Computed values

According to PBEsol, wurtzite GaN with Li on 8.33% of the cation sites and Zr on 16.7% of the cation sites (stress-free, one quasi-random Ga36Zr8Li4N48 cell, lowest unconstrained path found for polarization reversal in 48 formula units) (remark: not checked against measurements) has a barrier height for polarization switching of 76.3 meV per formula unit.
At the PBEsol level, the polar Pca2₁ phase of ZrO2 with 6.25 cat.% Ge and 6.25 cat.% Ti (stress-free, single Zr28Ge2Ti2O64 special quasirandom structure, collective polarization reversal through the nonpolar tetragonal intermediate) (remark: not checked against measurements; the polar phase is strongly distorted) shows a barrier height for polarization switching of 21.7 meV per formula unit, an energy of the polarization-reversed state with respect to the starting state, for a fixed dopant arrangement of 9.3 meV per formula unit and a spontaneous polarisation along c, taken as half the switched charge of 42.7 μC cm⁻².
According to r2SCAN, polar orthorhombic Hf0.75Zr0.25O2 (space group 29) with cation-site Ba at 3.12% and compensating O vacancies on 1.56% of the O sublattice (stress-free cell, one SQS of composition Hf23Zr8BaO63, uniform +P to -P reversal, polar ↔ spacer layers) (remark: not checked against measurements; another path to the same state is lower) has a barrier height for polarization switching of 70.4 meV per formula unit.
According to LDA, V,N-codoped polar orthorhombic ZrO2 (Pca2₁) with V on 6.25% of cation sites and N on 3.12% of anion sites (stress-free, single Zr30V2O62N2 special quasirandom structure, collective polarization reversal through the nonpolar tetragonal intermediate) (remark: not checked against measurements) has a barrier height for polarization switching of 45.5 meV per formula unit, an energy of the polarization-reversed state with respect to the starting state, for a fixed dopant arrangement of 10.7 meV per formula unit and a spontaneous polarisation along c, taken as half the switched charge of 52.6 μC cm⁻².
According to PBEsol, the polar Pca2₁ phase of HfO2 with 12.5 cat.% Sc and 6.25 cat.% W (zero stress, single Hf26Sc4W2O64 SQS, homogeneous polarization switching via Pbcm, O ions crossing the cation planes) (remark: not checked against measurements) has a barrier height for polarization switching of 169.5 meV per formula unit, an energy of the polarization-reversed state with respect to the starting state, for a fixed dopant arrangement of -0.8 meV per formula unit and a spontaneous polarisation along c, taken as half the switched charge of 70.8 μC cm⁻².
At the HSE06 on r²SCAN+rVV10 geometries level, Gd,Si-codoped polar orthorhombic (Pca2_1) HfO2 with Gd on 12.5% and Si on 6.25% of the cation sites and compensating vacancies on 3.12% of the O sites (zero stress, single Hf26Gd4Si2O62 SQS, lowest-energy unconstrained switching path found, 32 f.u. reversed) (remark: not checked against measurements; the polar phase is strongly distorted; the path passes a structure below both polar states) shows a barrier height for polarization switching of 21.0 meV per formula unit.
According to PBEsol, Y-doped wurtzite Al0.67Sc0.33N with Y on 16.7% of cation sites ((0001) film, +2% biaxial strain, one Al24Sc16Y8N48 SQS, lowest-barrier unconstrained switching path found, 48 f.u.) (remark: not checked against measurements) has a barrier height for polarization switching of 24.9 meV per formula unit.
According to PBEsol, polar orthorhombic HfO2 (space group 29) with cation-site Be at 3.12% and compensating O vacancies on 1.56% of the O sublattice ((111) layer under equibiaxial strain of 0%, one Hf31BeO63 special quasi-random cell, domain-wall-free switching through Pbcm with oxygen displaced across the cation layers) (remark: not checked against measurements) has a barrier height for polarization switching of 172.4 meV per formula unit, an energy of the polarization-reversed state with respect to the starting state, for a fixed dopant arrangement of 13.0 meV per formula unit and a spontaneous polarisation along c, taken as half the switched charge of 70.1 μC cm⁻².
At the LDA level, Zn/Zr co-substituted wurtzite AlN with cation-site fractions of 8.33% Zn and 8.33% Zr (uniform switching path through layered-hexagonal, (0001) film, ε_biax = 0%, one quasirandom Al40Zn4Zr4N48 cell) (remark: not checked against measurements) shows a barrier height for polarization switching of 329.1 meV per formula unit, an energy of the polarization-reversed state with respect to the starting state, for a fixed dopant arrangement of 0.2 meV per formula unit and a spontaneous polarisation along c, taken as half the switched charge of 125.8 μC cm⁻².
At the PBEsol level, polar orthorhombic ZrO2 (space group 29) with a cation-site Sn fraction of 6.25% ((001) film, -2% biaxial strain, one Zr30Sn2O64 SQS, lowest-barrier unconstrained switching path found, 32 f.u.) (remark: not checked against measurements; the path passes a structure below both polar states) shows a barrier height for polarization switching of 26.4 meV per formula unit.
At the LDA level, Be/Ti co-substituted wurtzite GaN with cation-site fractions of 12.5% Be and 12.5% Ti (zero stress, one Ga36Be6Ti6N48 SQS supercell, coherent switching path through the planar layered-hexagonal structure) (remark: not checked against measurements) shows a barrier height for polarization switching of 328.1 meV per formula unit, an energy of the polarization-reversed state with respect to the starting state, for a fixed dopant arrangement of 1.3 meV per formula unit and a spontaneous polarisation along c, taken as half the switched charge of 136.4 μC cm⁻².
At the PBEsol level, Mg/Si co-substituted wurtzite GaN with cation-site fractions of 8.33% Mg and 8.33% Si (uniform switching path through layered-hexagonal, (0001) film, ε_biax = +2%, one quasirandom Ga40Mg4Si4N48 cell) (remark: not checked against measurements) shows a barrier height for polarization switching of 420.1 meV per formula unit, an energy of the polarization-reversed state with respect to the starting state, for a fixed dopant arrangement of 2.0 meV per formula unit and a spontaneous polarisation along c, taken as half the switched charge of 127.0 μC cm⁻².
According to r2SCAN, polar orthorhombic (Pca21) ZrO2 with Gd on 12.5% of the cation sites and F on 6.25% of the anion sites (stress-free, one quasi-random Zr28Gd4O60F4 cell, uniform polarization reversal with the polar and spacer layers swapping roles) (remark: not checked against measurements) has a barrier height for polarization switching of 75.3 meV per formula unit, an energy of the polarization-reversed state with respect to the starting state, for a fixed dopant arrangement of 64.4 meV per formula unit and a spontaneous polarisation along c, taken as half the switched charge of 46.0 μC cm⁻².
According to HSE06 on r²SCAN+rVV10 geometries, polar orthorhombic HfO2 (space group 29) with cation-site Gd at 12.5% and compensating O vacancies on 3.12% of the O sublattice ((111) layer under equibiaxial strain of 0%, one Hf28Gd4O62 special quasi-random cell, domain-wall-free switching through Pbcm with oxygen displaced across the cation layers) (remark: not checked against measurements) has a barrier height for polarization switching of 203.9 meV per formula unit.
At the r²SCAN+rVV10 level, polar orthorhombic (Pca21) ZrO2 with Zn on 3.12% of the cation sites and compensating vacancies on 1.56% of the O sites ((111) film at 0% biaxial strain, one quasi-random Zr31ZnO63 cell, uniform polarization reversal with the polar and spacer layers swapping roles) (remark: not checked against measurements) shows a barrier height for polarization switching of 40.3 meV per formula unit, an energy of the polarization-reversed state with respect to the starting state, for a fixed dopant arrangement of 18.8 meV per formula unit, a spontaneous polarisation along c, taken as half the switched charge of 49.8 μC cm⁻² and a spontaneous polarization along the film normal of 29.1 μC cm⁻².
At the r²SCAN+rVV10 level, w-AlN with 6.25% Hf and 2.08% compensating vacancies on the cation sublattice (uniform switching path through layered-hexagonal, (0001) film, ε_biax = +1%, one quasirandom Al44Hf3N48 cell) (remark: not checked against measurements) shows a barrier height for polarization switching of 286.0 meV per formula unit, an energy of the polarization-reversed state with respect to the starting state, for a fixed dopant arrangement of 2.1 meV per formula unit and a spontaneous polarisation along c, taken as half the switched charge of 123.4 μC cm⁻².